According to WC, CdZnMgSSe2 (Cc, No. 9) (remark: doubtful: it includes the strain energy of another functional's geometry) has a ΔH_mix relative to MgCd2SSe2 (Cmc21) and MgZn2SSe2 (Cmc21) of 0.517 meV atom⁻¹.